Simulation summary

## ordered InP0.75Sb0.25 (Amm2), (100) biaxial strain, ε = -0.75%
r2SCAN results
unit cell dimension a: 4.311 Å
cell length b: 8.530 Å
length of lattice vector c: 12.06 Å
D_calc: 5.047 g/cc
mean nearest-neighbour distance: 2.584 Å
minimum first-shell coordination distance d_min of In: 2.538 Å

## YSi2NbO8 (I-4)
PET-OMat-S+D3(BJ) (machine-learned potential) results
volume per atom: 10.1 A^3/atom

## PtB (I4/mmm)
SevenNet-l3i5 (machine-learned potential) results
min. optical phonon freq. at Γ (imag. as negative): 112.9 cm-1

## TaNiCo4 (F-43m)
MACE-MPA-0 (machine-learned potential) results
volume per atom: 12.1 A^3/atom

## CuInC4N4 (P-43m)
SevenNet-0 (machine-learned potential) results
volume per atom: 22.9 A^3/atom

## AgPtPd2 (P4/mmm), on the lattice of MgPtPd2
HSE06 results
remark: doubtful
electronic density of states near the Fermi level (within about 0.2 eV): 0.675 states/eV per atom
average vF: 4.152 10⁵ m/s

## Mg2PbI6 (C2/m)
LDA results
volume per atom: 35.1 A^3/atom

## lithium fluorosulfonate (LiSO3F) (C2/m), (001) biaxial strain, ε = +0.75%
HSE06+D3(BJ) results
remark: without LO-TO splitting
highest-frequency Γ mode without LO–TO splitting: 1369 cm-1

## MoHfTaP3 (R3)
PET-OMAD-S (machine-learned potential) results
bulk modulus B: 185 GPa

## AuCd2Pd (Fmmm)
WC results
remark: doubtful: it includes the strain energy of another functional's geometry
formation energy referenced to the I4/mmm phases of PdAu3 and PdCd3: -114.8 meV/atom

## Au3Nb2 (Fmmm)
r2SCAN+SOC results
electronic density of states near the Fermi level (within about 0.4 eV): 0.686 states/eV per atom

## Al3GaIn2Sb6 (P3m1)
PBEsol results
bulk modulus B: 49 GPa

## ZnCuNiTi (F-43m)
PBEsol results
volume per atom: 12.5 A^3/atom

## AlAgRu4Mo2 (R-3m), uniaxially strained by -3.6% along [0001]
HSE06 results
remark: without LO-TO splitting
highest-frequency Γ mode without LO–TO splitting: 415 cm-1

## MgHgS2 (Pmn21)
PBEsol results
bulk modulus B: 58 GPa

## MgLi2Br4 (Cmmm)
vdW-DF3-opt1 results
min. optical phonon freq. at Γ (imag. as negative): 73.61 cm-1